First-principles data

HSE06 ΔSCF on r2SCAN geometries gives a Ga atom (with a share of the trapped electrons; neighbours O at 1.89, 2.02, 2.10 and 2.10 Å; nearest metal Ga at 2.54 Å; 1.51 Å from the defect) at an O vacancy holding one H (charge -1; as H on metal; the missing O was bonded to 3 Ga; nearest metals Ga at 1.4 Å, Ga at 1.5 Å, Ga at 2.6 Å, Ga at 2.8 Å and Ga at 3.4 Å) in a-Ga₂O₃ (remark: not checked against measurements; a learned potential made the glass; the structure isn't a minimum in HSE06; metals trap two of the electrons; without the cell's charged background, about 0.2 eV higher per unit of positive charge) a core-level Ga 2p binding-energy shift (relative to its element's mean in the defect-free film) of -0.51 eV.